When triclinic BeCdHg3S5 (No. 1) is calculated with HSE, the average distance between Hg and its 4 nearest neighbours is 2.564 angstrom.
We ran GGA-PBEsol on monoclinic ordered Cd0.25Zn0.5Hg0.25Se0.75Te0.25 (No. 8) and found that its average distance between Hg and its 4 nearest neighbours is 2.689 angstrom and its average distance between Zn and its 4 nearest neighbours is 2.507 angstrom.
We ran r²SCAN on monoclinic ordered CuZn1.5Hg0.5BSe4 (No. 5) and found that its average distance between Hg and its 4 nearest neighbours is 2.657 angstrom and its average distance between Zn and its 4 nearest neighbours is 2.472 angstrom.
When monoclinic Ba2HgO3 (No. 15) is calculated with HSE, the average distance between Hg and its 4 nearest neighbours is 2.251 angstrom.
We ran HSE on monoclinic HgIn3P3S3Zn2 (No. 8) and found that its average distance between Hg and its 4 nearest neighbours is 2.621 angstrom and its average distance between Zn and its 4 nearest neighbours is 2.417 angstrom.
We ran r²SCAN on monoclinic CdHgMg4S4Se2 (No. 6) and found that its average distance between Hg and its 4 nearest neighbours is 2.616 angstrom and its average distance between Cd and its 4 nearest neighbours is 2.592 angstrom.
When monoclinic ordered Hg0.5Zn0.5S0.75Se0.25 (No. 8) is calculated with HSE, the average distance between Hg and its 4 nearest neighbours is 2.563 angstrom.
When Ba8Zn3HgO12 (P1) is calculated with HSE, the average distance between Hg and its 4 nearest neighbours is 2.225 angstrom.
When orthorhombic ordered Cd0.5Hg0.5S0.25Se0.75 (No. 38) is calculated with r²SCAN, the average distance between Hg and its 4 nearest neighbours is 2.655 angstrom.
We ran r²SCAN on triclinic ordered Zn0.2Hg0.8Se0.2Te0.8 (No. 1) and found that its average distance between Hg and its 4 nearest neighbours is 2.815 angstrom.
When Mg4CdHgSe6 (P1) is calculated with HSE, the average distance between Hg and its 4 nearest neighbours is 2.678 angstrom.
When Cu4ZnHgGe2S2Se6 (Cm) is calculated with r²SCAN, the average distance between Hg and its 4 nearest neighbours is 2.633 angstrom and the average distance between Zn and its 4 nearest neighbours is 2.474 angstrom.
We ran r²SCAN on triclinic ordered Cd0.8Hg0.2Se0.2Te0.8 (No. 1) and found that its average distance between Hg and its 4 nearest neighbours is 2.811 angstrom.